Simulation summary

KNaO (#129) by HSE06 -> calculated lowest direct bandgap 3.87 eV, D_calc 2.64 g/cm3, energy relative to competing phases 10 meV/atom
Cu2Mg2Se2S (R3m) by HSEsol -> volume per atom 17.4 Å³/atom